Computed values

Q: What does optB86b-vdW give for the neutral Cu_i defect in rhombohedral LiSbS2 [R-3] (48-atom cell, from the pure elements) (remark: doubtful: it includes the strain energy of another functional's geometry)?
A: The E_f is 0.23 eV.

Task: estimate the r²SCAN+SOC result for the neutral Va_Zn defect in tetragonal Y4Au3Zn [P4/mmm] (32-atom cell, from the pure elements) (remark: doubtful: it includes the strain energy of another functional's geometry).
Answer: E_f 1.31 eV

Task: estimate the r²SCAN+rVV10 result for a neutral Al vacancy (next to 2 Al) in Ca5Al4 [C2/m] (36-atom cell, Al-rich) (remark: doubtful: it includes the strain energy of another functional's geometry).
Answer: E_f 1.00 eV

Q: What does r²SCAN+D4 give for a neutral Al vacancy (next to 2 Ag and 10 Cu) in Ag2Cu7Al3 [Imm2] (36-atom cell, from the pure elements) (remark: doubtful: it includes the strain energy of another functional's geometry)?
A: The E_f is 1.90 eV.

Task: estimate the WC result for the neutral Va_Mg defect (site 2 of 2) in trigonal Mg2Cd3HgTe6 [P3m1] (36-atom cell, from the pure elements) (remark: doubtful: it includes the strain energy of another functional's geometry).
Answer: E_f 3.92 eV

Q: What does HSE06 give for the neutral Va_Zn defect in orthorhombic RbAgZnS2 [Cmme] (40-atom cell, from the pure elements) (remark: doubtful: it includes the strain energy of another functional's geometry)?
A: The E_f is 4.60 eV.

Q: What does r2SCAN give for a neutral Hf vacancy (site 1 of 3) in Hf3NbMo2N6 [R3] (48-atom cell, from the pure elements)?
A: The E_f is 3.91 eV.

Task: estimate the PBEsol result for a neutral Au vacancy in VAu [P4/nmm] (32-atom cell, V-rich).
Answer: E_f 1.52 eV

Task: estimate the LDA result for the neutral Va_Se defect (site 3 of 6) in monoclinic Rb2Si2Se5 [C2/c] (36-atom cell, from the pure elements) (remark: doubtful: it includes the strain energy of another functional's geometry).
Answer: E_f 1.53 eV

Q: What does LDA give for the neutral Va_N defect (site 4 of 4) in trigonal Ga3Al3N4As2 [P3m1] (36-atom cell, from the pure elements) (remark: doubtful: it includes the strain energy of another functional's geometry)?
A: The E_f is 2.95 eV.

Q: What does AM05 give for the neutral Va_Zn defect in triclinic LaZnGa3 [P-1] (30-atom cell, from the pure elements) (remark: doubtful: it includes the strain energy of another functional's geometry)?
A: The E_f is 0.82 eV.

Task: estimate the TM result for the neutral Al_i defect in orthorhombic ordered In0.2Al0.8N [Imm2] (50-atom cell, from the pure elements) (remark: doubtful: it includes the strain energy of another functional's geometry).
Answer: E_f 4.73 eV